Relaxed structures from a DFT study of interstitial O in amorphous Ga-Zn oxide (Ga:Zn = 2:1)

They can include metastable forms and reference structures, such as a clean host or a free molecule. Learned potentials proposed many of the starting structures, and made any amorphous part.

A periodic cell (Ga48O97Zn24, charge -1, net moment 1 μB), relaxed in HSE06:
169
Lattice="12.7984 0 0 0 12.7984 0 0 0 12.7984" pbc="T T T"
Ga 6.566 0.491 0.044
Ga 8.221 3.32 0.037
O 0.496 0.426 0.112
Ga 12.536 4.736 0.123
O 7.636 9.286 0.182
O 10.409 1.429 0.396
O 6.588 4.191 0.457
Zn 12.433 7.854 0.767
O 5.237 11.101 0.811
Ga 9.668 12.574 0.793
O 8.926 6.551 0.917
Ga 3.458 1.349 1.041
O 9.707 3.987 0.977
O 5.327 1.47 1.107
O 12.37 3.079 1.177
Zn 3.058 4.639 1.201
Zn 6.994 6.01 1.182
O 7.834 12.644 1.221
Zn 8.998 8.475 1.383
O 11.984 5.931 1.542
Ga 3.997 7.984 1.468
Ga 6.483 9.955 1.482
O 2.495 2.793 1.663
O 10.887 8.9 1.679
Ga 10.662 2.64 1.765
Ga 5.995 3.056 1.831
O 2.781 12.698 1.89
Zn 0.881 12.492 1.97
O 7.719 2.582 2.147
Zn 10.157 5.525 2.112
O 3.801 6.259 2.077
O 0.932 7.713 2.218
O 3.067 9.454 2.207
O 10.599 12.109 2.252
O 5.58 8.586 2.372
Zn 4.014 11.377 2.381
Ga 11.33 10.524 2.543
O 0.357 10.68 2.512
Ga 0.919 2.753 2.57
O 7.616 10.535 2.841
O 4.755 3.823 2.934
O 0.235 1.153 3.023
O 6.667 5.862 3.035
Ga 1.44 9.27 3.013
Ga 7.213 12.341 2.954
Ga 0.39 6.183 3.117
O 0.498 4.325 3.407
O 5.454 12.362 3.432
O 10.304 2.318 3.497
O 8.676 8.038 3.473
Ga 4.887 5.77 3.553
Zn 10.613 8.12 3.627
Ga 8.469 2.361 3.793
O 9.582 5.365 3.949
O 8.147 0.541 4.114
Ga 8.017 6.365 4.139
O 3.772 10.287 4.111
Zn 11.593 1.046 4.238
Ga 5.061 8.983 4.173
O 10.763 9.942 4.234
O 11.85 6.891 4.254
Ga 4.083 3.25 4.614
Zn 8.028 9.573 4.561
O 2.29 2.97 4.748
O 1.579 6.162 4.671
O 4.572 7.324 4.671
O 1.467 9.144 4.833
Ga 4.594 0.037 4.968
O 2.788 12.582 5.039
O 5.136 1.851 5.149
O 7.775 3.368 5.097
O 4.492 4.927 5.244
Ga 10.917 5.642 5.223
Ga 1.147 4.417 5.28
O 6.256 9.729 5.289
Zn 2.147 10.852 5.644
O 10.673 12.374 5.65
Zn 1.837 1.27 5.747
Zn 8.693 12.543 5.739
O 12.735 1.522 5.807
O 7.381 6.704 5.752
Ga 1.464 7.614 5.785
O 12.091 4.441 5.877
Ga 11.287 10.581 5.85
Ga 6.731 2.412 6.182
Ga 4.314 6.451 6.311
O 0.189 10.979 6.343
O 8.169 10.8 6.483
O 10.171 6.625 6.624
O 5.178 12.319 6.634
Ga 11.687 0.53 6.883
O 7.755 1.011 6.886
Ga 6.155 10.769 6.871
O 2.814 7.226 7.016
O 1.802 4.564 7.087
O 0.202 7.452 7.144
Ga 8.391 6.44 7.186
O 10.586 9.567 7.191
O 10.51 1.843 7.399
Zn 11.534 3.431 7.355
O 2.796 1.687 7.475
Ga 11.29 7.909 7.484
O 5.721 2.961 7.571
Zn 4.673 1.255 7.705
O 2.449 10.708 7.675
O 5.424 6.387 7.778
O 5.081 9.376 7.752
Zn 1.486 6.226 8.13
Ga 0.679 10.991 8.135
Ga 8.98 1.28 8.2
Ga 2.081 3.169 8.2
O 8.071 5.037 8.286
O 7.94 7.912 8.298
Ga 8.63 10.889 8.307
O 12.576 12.644 8.294
Zn 6.069 4.65 8.443
Ga 6.06 7.967 8.474
O 6.811 11.297 8.614
O 0.247 2.815 8.724
Ga 3.632 9.944 8.818
O 9.568 12.406 8.766
O 10.794 4.333 9.013
O 10.907 7.591 9.254
O 8.406 2.412 9.448
Ga 0.203 1.118 9.516
Ga 9.038 4.125 9.541
Ga 9.246 8.214 9.641
O 5.213 1.008 9.652
O 0.182 10.216 9.659
O 0.733 5.616 9.824
O 2.723 3.394 9.912
Ga 12.345 4.184 9.941
O 8.934 9.982 9.892
Ga 5.76 12.04 9.92
O 2.74 8.721 9.959
O 1.777 0.543 10.141
O 5.687 8.197 10.247
O 4.31 10.983 10.205
Zn 6.615 2.32 10.258
O 6.062 4.155 10.295
Zn 3.468 1.673 10.443
Zn 12.298 7.071 10.544
Zn 10.459 12.28 10.473
O 11.622 0.962 10.684
O 3.8 5.973 10.708
Ga 4.01 7.729 10.938
Ga 1.262 9.531 10.933
O 8.749 7.338 11.134
Ga 2.552 4.714 11.218
O 8.804 4.446 11.356
O 12.529 3.353 11.535
O 6.729 12.038 11.471
Zn 8.164 10.695 11.604
Ga 5.347 4.954 11.746
Zn 6.959 7.861 11.674
O 11.376 5.796 11.764
O 0.266 8.276 11.814
Ga 1.825 12.597 11.821
O 7.46 1.873 12.013
Ga 9.578 5.964 12.04
O 2.055 10.806 12.008
O 3.42 0.717 12.123
O 9.802 11.57 12.09
Zn 4.023 10.553 12.164
Ga 12.095 1.698 12.343
O 3.924 3.972 12.383
O 5.872 6.569 12.543
O 3.915 8.576 12.551
O 1.522 5.163 12.705

A periodic cell (Ga48O97Zn24, charge -2), relaxed in r2SCAN:
169
Lattice="12.7984 0 0 0 12.7984 0 0 0 12.7984" pbc="T T T"
Ga 12.566 4.775 0.121
O 0.512 0.444 0.164
O 7.634 9.279 0.164
O 10.437 1.421 0.416
O 6.574 4.223 0.359
O 5.284 11.176 0.728
O 8.927 6.559 0.815
Ga 9.632 12.587 0.821
O 9.743 4.003 0.897
Zn 12.426 7.934 0.852
Ga 3.456 1.378 1.038
O 5.33 1.472 1.114
Zn 6.973 6.056 1.07
O 12.38 3.128 1.181
Zn 3.089 4.702 1.199
O 7.786 12.68 1.188
Zn 9.009 8.468 1.345
O 12.01 6.014 1.54
Ga 6.495 9.987 1.458
O 2.488 2.827 1.627
Ga 3.906 8.172 1.649
Ga 10.665 2.674 1.757
Ga 5.978 3.105 1.75
O 10.881 8.951 1.761
O 2.752 12.728 1.894
O 7.728 2.676 2.047
Zn 10.164 5.558 2.016
Zn 0.848 12.53 2.048
O 3.774 6.382 2.096
O 0.936 7.848 2.313
Zn 3.987 11.368 2.268
O 10.501 12.146 2.327
O 5.547 8.764 2.499
O 3.076 9.639 2.463
Ga 0.946 2.807 2.591
Ga 11.202 10.572 2.725
O 0.238 10.771 2.704
O 4.722 3.895 2.831
O 7.667 10.578 2.783
O 6.652 5.886 2.922
Ga 7.152 12.361 2.916
O 0.214 1.229 3.054
Ga 0.42 6.258 3.139
Ga 1.401 9.407 3.152
O 8.676 7.943 3.341
O 0.544 4.406 3.381
O 5.385 12.192 3.4
O 10.28 2.385 3.491
Ga 4.894 5.859 3.525
Zn 10.602 8.036 3.618
Ga 8.433 2.447 3.714
O 9.595 5.294 3.846
O 7.979 0.653 4.071
Ga 8.018 6.298 4.058
Zn 11.56 1.063 4.24
O 11.846 6.859 4.306
O 10.409 9.874 4.328
Ga 5.279 9.095 4.383
Zn 8.304 9.627 4.412
Ga 4.093 3.267 4.52
O 2.29 2.981 4.682
O 1.629 6.226 4.678
O 4.675 7.401 4.699
Ga 4.525 12.758 4.934
O 5.123 1.819 4.966
O 7.687 3.442 5.002
O 1.489 9.246 4.981
O 2.698 12.549 4.967
O 4.471 4.96 5.168
Ga 10.914 5.491 5.155
Ga 1.203 4.459 5.27
O 4.314 10.381 5.258
O 10.696 12.504 5.341
O 6.719 9.649 5.462
Zn 8.783 12.738 5.638
Zn 1.847 1.278 5.71
O 7.354 6.571 5.672
O 12.15 4.359 5.835
Ga 1.53 7.644 5.843
Zn 2.464 10.782 5.775
O 12.767 1.52 5.912
Ga 6.676 2.4 6.064
Ga 10.706 10.477 6.087
Ga 4.378 6.462 6.299
O 8.908 11.009 6.533
O 12.426 11.014 6.532
O 10.161 6.375 6.603
O 5.15 12.467 6.65
Ga 5.67 10.668 6.709
Ga 11.819 0.205 6.779
O 7.776 1.095 6.824
O 1.875 4.555 7.07
Ga 8.353 6.39 7.127
O 2.882 7.218 7.052
Zn 11.717 3.11 7.196
O 0.287 7.327 7.188
O 10.469 9.126 7.319
O 10.629 1.577 7.439
O 2.795 1.657 7.441
O 5.643 2.998 7.428
Ga 11.337 7.57 7.489
Zn 4.672 1.298 7.698
O 2.258 10.582 7.733
O 5.463 6.362 7.779
O 4.907 9.255 7.767
Ga 9.002 1.304 8.166
Ga 2.131 3.15 8.189
Zn 1.609 6.181 8.183
O 7.917 7.86 8.248
Ga 0.469 10.84 8.184
O 8.056 5.005 8.258
Ga 8.493 10.971 8.325
Zn 6.085 4.601 8.397
O 6.66 11.171 8.38
O 12.595 12.582 8.404
Ga 6.053 7.962 8.492
O 0.31 2.804 8.716
O 10.844 4.223 8.923
Ga 3.507 9.847 8.867
O 9.269 12.488 9.018
O 10.932 7.348 9.283
O 8.41 2.444 9.405
Ga 0.206 1.12 9.523
Ga 9.097 4.133 9.477
Ga 9.334 8.243 9.469
O 5.235 1 9.618
O 0.102 10.002 9.714
O 8.852 9.961 9.839
Ga 5.747 12 9.784
O 2.796 3.411 9.89
Ga 12.356 4.164 9.908
O 0.825 5.572 9.872
O 2.743 8.667 10.1
O 4.257 10.998 10.139
O 1.789 0.611 10.204
Zn 6.654 2.287 10.236
O 5.998 4.084 10.232
O 5.691 8.278 10.263
Zn 3.509 1.697 10.466
Zn 12.354 7.064 10.583
Zn 10.334 12.476 10.571
O 11.624 1.032 10.717
O 3.799 5.997 10.699
O 8.827 7.407 11.037
Ga 1.256 9.498 11.01
Ga 4.095 7.721 11.099
Ga 2.504 4.752 11.186
O 8.789 4.465 11.291
O 6.729 12.014 11.348
O 12.642 3.37 11.527
Zn 7.053 7.872 11.582
Zn 8.168 10.671 11.558
Ga 5.323 4.936 11.671
O 11.399 5.747 11.729
Ga 9.593 5.992 11.93
O 0.287 8.234 11.907
Ga 1.838 12.62 11.858
O 7.457 1.851 11.991
O 2.059 10.818 12.031
O 3.484 0.686 12.131
Zn 4.053 10.599 12.094
O 9.773 11.568 12.125
Ga 12.141 1.743 12.371
O 3.901 3.985 12.374
O 5.876 6.595 12.399
O 1.547 5.235 12.733
O 3.95 8.657 12.676
Ga 6.511 0.445 12.771
Ga 8.223 3.328 12.795

A periodic cell (Ga48O97Zn24, charge -2), relaxed in HSE06:
169
Lattice="12.7984 0 0 0 12.7984 0 0 0 12.7984" pbc="T T T"
Ga 12.55 4.775 0.115
O 0.511 0.453 0.167
O 7.627 9.277 0.166
O 10.441 1.404 0.408
O 6.578 4.221 0.358
O 5.266 11.143 0.737
O 8.926 6.556 0.803
Ga 9.631 12.575 0.819
O 9.732 3.989 0.889
Zn 12.428 7.932 0.855
Ga 3.459 1.371 1.045
O 5.333 1.477 1.094
Zn 6.977 6.047 1.074
O 12.364 3.13 1.176
Zn 3.083 4.702 1.208
O 7.787 12.684 1.186
Zn 9.018 8.463 1.334
O 12.011 6.005 1.544
Ga 6.485 9.976 1.456
O 2.499 2.82 1.635
Ga 10.651 2.659 1.74
Ga 5.979 3.105 1.745
Ga 3.906 8.171 1.656
O 10.883 8.953 1.766
O 2.754 12.725 1.895
O 7.72 2.672 2.047
Zn 10.161 5.547 1.999
O 3.772 6.385 2.108
Zn 0.849 12.532 2.057
O 0.923 7.846 2.327
Zn 3.985 11.362 2.274
O 10.497 12.128 2.313
O 5.541 8.764 2.509
O 3.069 9.628 2.467
Ga 0.932 2.811 2.551
Ga 11.204 10.569 2.731
O 0.237 10.765 2.711
O 4.735 3.891 2.837
O 7.651 10.581 2.773
O 6.651 5.891 2.926
Ga 7.144 12.36 2.91
O 0.221 1.242 3.051
Ga 0.412 6.255 3.144
Ga 1.398 9.403 3.157
O 8.68 7.934 3.328
O 0.603 4.411 3.36
O 5.381 12.208 3.398
O 10.272 2.378 3.471
Ga 4.898 5.864 3.528
Zn 10.605 8.044 3.622
Ga 8.429 2.433 3.704
O 9.598 5.298 3.836
O 7.979 0.642 4.063
Ga 8.024 6.294 4.051
Zn 11.575 1.096 4.251
O 11.832 6.845 4.302
O 10.401 9.878 4.33
Ga 5.289 9.091 4.393
Zn 8.298 9.613 4.382
Ga 4.106 3.274 4.524
O 2.315 2.991 4.721
O 1.608 6.231 4.692
O 4.687 7.401 4.705
Ga 4.538 12.773 4.936
O 5.132 1.829 4.978
O 7.704 3.428 4.998
O 1.493 9.249 4.983
O 2.718 12.556 4.991
Ga 10.911 5.476 5.15
O 4.47 4.97 5.165
Ga 1.211 4.458 5.265
O 4.329 10.376 5.264
O 10.716 12.508 5.325
O 6.729 9.662 5.46
Zn 8.811 12.751 5.629
Zn 1.867 1.291 5.728
O 7.383 6.583 5.665
O 12.149 4.33 5.798
Ga 1.52 7.651 5.847
Zn 2.487 10.778 5.78
O 12.777 1.507 5.916
Ga 6.696 2.399 6.066
Ga 10.685 10.455 6.098
Ga 4.369 6.466 6.295
O 10.17 6.33 6.615
O 8.929 11.04 6.565
O 12.388 10.991 6.567
O 5.17 12.471 6.642
Ga 5.677 10.673 6.709
Ga 11.824 0.187 6.769
O 7.806 1.104 6.818
O 2.874 7.217 7.044
O 1.855 4.555 7.081
Ga 8.361 6.392 7.125
Zn 11.736 3.089 7.183
O 0.277 7.342 7.189
O 10.419 9.07 7.272
O 10.643 1.556 7.442
O 5.671 2.994 7.43
O 2.808 1.674 7.466
Ga 11.325 7.549 7.485
Zn 4.686 1.303 7.693
O 2.26 10.577 7.74
O 5.457 6.367 7.768
O 4.916 9.269 7.779
Ga 9.016 1.305 8.171
Ga 2.13 3.161 8.202
Zn 1.588 6.184 8.175
Ga 0.479 10.844 8.191
O 8.059 5.017 8.261
O 7.906 7.849 8.253
Ga 8.481 11.001 8.341
Zn 6.093 4.609 8.393
O 6.653 11.19 8.391
O 12.643 12.595 8.375
Ga 6.046 7.957 8.49
O 0.313 2.799 8.722
O 10.848 4.216 8.92
Ga 3.512 9.854 8.875
O 9.256 12.505 9.048
O 10.925 7.371 9.281
O 8.41 2.458 9.385
Ga 0.216 1.114 9.518
Ga 9.103 4.139 9.465
Ga 9.322 8.251 9.459
O 5.232 1.001 9.622
O 0.101 10.035 9.728
O 8.844 9.966 9.831
Ga 5.743 12.007 9.799
O 2.778 3.41 9.908
Ga 12.358 4.157 9.899
O 0.799 5.574 9.864
O 2.737 8.685 10.107
O 4.263 10.997 10.146
O 1.786 0.604 10.214
Zn 6.656 2.304 10.218
O 5.988 4.096 10.232
O 5.675 8.263 10.258
Zn 3.498 1.682 10.458
Zn 12.344 7.061 10.585
Zn 10.353 12.451 10.579
O 11.645 1.002 10.712
O 3.787 6.003 10.705
O 8.819 7.419 11.029
Ga 1.245 9.507 11.018
Ga 4.079 7.724 11.094
Ga 2.516 4.747 11.201
O 8.795 4.477 11.277
O 6.72 12.024 11.362
O 12.592 3.37 11.526
Zn 7.042 7.871 11.58
Zn 8.163 10.673 11.562
Ga 5.324 4.947 11.671
O 11.386 5.767 11.747
Ga 9.584 6.007 11.916
O 0.275 8.244 11.904
Ga 1.833 12.624 11.868
O 7.466 1.868 11.977
O 2.05 10.824 12.033
O 3.465 0.698 12.138
Zn 4.039 10.582 12.101
O 9.771 11.556 12.13
Ga 12.133 1.734 12.36
O 3.909 4.009 12.384
O 5.884 6.59 12.402
O 1.534 5.208 12.726
O 3.938 8.636 12.68
Ga 6.535 0.474 12.765
Ga 8.221 3.346 12.773
